DFT results

the Σ33 (441)[1-10] symmetric tilt grain boundary in rock-salt TiN / r²SCAN / minimum N–N separation: 2.70 Å / d_min(N-Ti): 2.00 Å / minimum Ti–Ti separation: 2.69 Å
twin boundary on the (202̄3) plane of WC-type TaN / r²SCAN (remark: a lower structure may exist) / minimum N–N separation: 2.59 Å / d_min(N-Ta): 1.97 Å / minimum Ta–Ta separation: 2.82 Å